First-principles data

1. amorphous oxide of In and Zn in the atomic ratio 1:3, O atom (bonded to 1 In and 3 Zn; 3.43 Å from the defect) at interstitial H (charge -1; as a hydroxyl; nearest metals In at 2.4 Å, In at 2.5 Å, Zn at 2.6 Å, Zn at 2.8 Å and In at 3.0 Å): LAK on r²SCAN geometries (remark: such values missed their lab check; a learned potential made the glass; it may ionize in a larger cell; metals trap two of the electrons, and in HSE06 such forms are almost never as stable as charge +1) ¹⁷O C_Q 1.22 MHz
2. amorphous oxide of Ga and Zn in the atomic ratio 5:1, O atom (bonded to 2 Ga and 1 Zn; 2.77 Å from the defect) at an O vacancy holding one H (charge -1; as H on metal; the missing O was bonded to 3 Ga; nearest metals Ga at 1.5 Å, Ga at 1.5 Å, Ga at 1.8 Å, Ga at 3.3 Å and Ga at 3.5 Å): HSE06 on r²SCAN geometries (remark: such values missed their lab check; a learned potential made the glass; metals trap two of the electrons) ¹⁷O C_Q 5.67 MHz
3. amorphous InGaZnO_x (In/Ga/Zn molar ratio 2/3/1), O atom (bonded to 1 In and 2 Ga; to 2 In and 2 Ga without the defect; 3.11 Å from the defect) at an O vacancy (charge 0; the missing O was bonded to 2 In and 2 Ga; nearest metals Ga at 1.6 Å, In at 1.8 Å, In at 2.5 Å, Ga at 2.8 Å and Zn at 2.9 Å): LAK on r²SCAN geometries (remark: such values missed their lab check; a learned potential made the glass) ¹⁷O C_Q 4.80 MHz
4. amorphous oxide of In and Zn in the atomic ratio 1:1, O atom (bonded to 2 In and 2 Zn; 3.80 Å from the defect) at interstitial H (charge -1; as H on metal; nearest metals In at 1.9 Å, Zn at 2.0 Å, In at 2.2 Å, In at 3.0 Å and In at 3.4 Å): HSE06 on r²SCAN geometries (remark: such values missed their lab check; a learned potential made the glass; usually not the lowest form at this charge; includes a lasting rearrangement of the glass) ¹⁷O C_Q -2.18 MHz
5. amorphous InGaZnO_x (In/Ga/Zn molar ratio 3/1/1), O atom (bonded to 1 In and 2 Ga; to 2 In and 2 Ga without the defect; 3.76 Å from the defect) at interstitial H (charge -1; as a hydroxyl; nearest metals Ga at 2.5 Å, In at 2.6 Å, In at 2.6 Å, Ga at 2.6 Å and In at 3.1 Å): HSE06 on r²SCAN geometries (remark: such values missed their lab check; a learned potential made the glass; metals trap two of the electrons, and in HSE06 such forms are almost never as stable as charge +1) ¹⁷O C_Q 5.41 MHz
6. amorphous oxide of In and Zn in the atomic ratio 1:2, O atom (bonded to 2 In and 2 Zn; 2.78 Å from the defect) at an O vacancy holding one H (charge -1; as H on metal; the missing O was bonded to 2 In and 2 Zn; nearest metals In at 1.9 Å, Zn at 2.1 Å, Zn at 2.1 Å, In at 2.2 Å and Zn at 3.5 Å): r²SCAN (remark: such values missed their lab check; a learned potential made the glass; it may ionize in a larger cell; metals trap two of the electrons, and in HSE06 such forms are almost never as stable as charge +1) ¹⁷O C_Q 4.03 MHz, asymmetry parameter of the nuclear quadrupole interaction 0.58
7. amorphous InGaZnO$_4$ (a-InGaZnO$_4$), O atom (bonded to 2 In, 1 Ga and 1 Zn; 2.06 Å from the defect) at an O vacancy with one H 4.2 Å away (charge -1; as H on metal; the missing O was bonded to 2 In, 1 Ga and 1 Zn; the metals nearest to the vacant site are In at 1.6 Å, In at 2.0 Å, Zn at 2.2 Å, Ga at 3.3 Å and Ga at 3.4 Å): LAK on r²SCAN geometries (remark: such values missed their lab check; a learned potential made the glass; metals trap two of the electrons, and in HSE06 such forms are almost never as stable as charge +1) ¹⁷O C_Q 1.77 MHz
8. amorphous oxide of Ga and Zn in the atomic ratio 1:5, O atom (bonded to 1 Ga and 3 Zn; 2.71 Å from the defect) at interstitial H (charge -1; as H on metal; nearest metals Zn at 1.7 Å, Zn at 1.8 Å, Zn at 2.9 Å, Zn at 3.0 Å and Ga at 3.1 Å): LAK on r²SCAN geometries (remark: such values missed their lab check; a learned potential made the glass; usually not the lowest form at this charge) ¹⁷O C_Q 3.03 MHz